Within RPBE at r²SCAN's lattice, a P$_\text{Al}$ center in AlN (charge state 0, C_3v symmetry) is found to have an average P–N bond length over 3 bonds to the defect P of 1.784 Å.